Calculated properties

| compound | case | method | remark | Ir 4f7/2 core-level binding energy relative to E_F (calibrated against one experimental peak) [eV] | Ir 4f7/2 CLS relative to the substrate component [eV] |
|---|---|---|---|---|---|
| bare Ir(111) | surface Ir atom (bonded to H and 9 Ir; level with the adsorbate-free surface's top heavy atom; one of 4 alike) beside the adsorbed product of the step SiH3* → SiH2* + H* (earlier: SiH4 dissociates at its bond to H), coverage 0.98 per nm² | RPBE ΔSCF on r2SCAN+rVV10 geometries | its lab check passed, but had no case like this; one H had left the Si atom beforehand, which the equation doesn't show; the product may have lower forms | 60.36 | -0.45 |